PBEsol gives Ru3Ti2Sc (P4/mmm) a smallest principal value of the phonon-limited resistivity tensor at room temperature with spin-orbit coupling (SOC) of 4.57 uOhm cm, a resistivity anisotropy ρ_max/ρ_min with SOC of 1.13, a phonon contribution to the resistivity at 77 K (Ziman formula, spin-orbit effects included) of 0.58 uOhm cm, a phonon-limited TCR at room temperature with SOC of 0.380 % per K, a Drude relaxation time at room temperature with spin-orbit coupling of 37.5 fs and a Drude plasma frequency ω_p from PBEsol with SOC of 5.24 eV.

PBEsol gives CuLiSb (F-43m) a smallest principal value of the phonon-limited resistivity tensor at room temperature with spin-orbit coupling (SOC) of 8.41 uOhm cm, a resistivity anisotropy ρ_max/ρ_min with SOC of 1.00, a phonon contribution to the resistivity at 77 K (Ziman formula, spin-orbit effects included) of 1.32 uOhm cm, a phonon-limited TCR at room temperature with SOC of 0.368 % per K, a Drude relaxation time at room temperature with spin-orbit coupling of 14.0 fs and a Drude plasma frequency ω_p from PBEsol with SOC of 6.45 eV.